Simulation summary

We ran r2SCAN+D3(BJ)-ATM on a neutral Zr-on-Ti antisite defect (site 1 of 2) in Zr2Ti4C5 [R-3m, no. 166] (33-atom host supercell, chemical potentials taken from the elemental phases) and found that its ΔE_f is 0.5 eV. We ran PBEsol on the (10-10) surface of GdAuSn [P63mc] (12.1 Å film) and found that its density of states N(E) averaged over approximately E_F ± 0.2 eV is 0.516 states/eV per atom, its DOS spin polarization near E_F is 16.05 % and its maximum local spin moment is 7.019 μB. When Co4Pt3Ni [Immm] is calculated with PBEsol, the lowest optical-branch frequency at the BZ center (negative for an imaginary mode) is 97.07 1/cm. When MoRh2Cu [I4/mmm] is calculated with PBEsol, the bulk modulus is 270 GPa.